compound & system & functional & result \\
\hline
CH$_{3}$CHNCH$_{3}$ adsorbed on Si-terminated IrSi(011) (axes b < a < c) & - & rev-vdW-DF2 & shortest bond from adsorbate N to surface Si 1.90 Å; C-C bond length within the adsorbate 1.48 Å; longest C-N bond length within the adsorbate 1.47 Å \\
Zr(NEtMe)4 adsorbed on bare CoSi2(111), ending in a Si-Co-Si trilayer & non-dissociative adsorption, θ = 0.91 nm⁻² & rev-vdW-DF2 & shortest bond from adsorbate N to surface Si 1.88 Å \\